Simulation summary

compound & case & functional & remark & result \\
\hline
Nb diffusion along the Σ11 [1-10] symmetric tilt boundary with a (113) boundary plane in fcc Rh & - & r2SCAN & this method missed its lab check & excess energy of Nb on a substitutional site over the most favorable Nb configuration there 0.00 eV; excess energy of the Nb_Rh–V_Rh defect complex over the most favorable Nb state there 1.36 eV \\
Nb diffusion along the Mo(110)/Ti-terminated TiN(111) coincidence interface & 14:13 supercell match, relative rotation 0.8°, with the strain (0.2% and -2.7%) applied to TiN & r2SCAN & this method missed its lab check; an idealized interface & excess energy of Nb on a substitutional site over the most favorable Nb configuration there 0.00 eV; excess energy of the Nb_Mo–V_Mo defect complex over the most favorable Nb state there 2.83 eV \\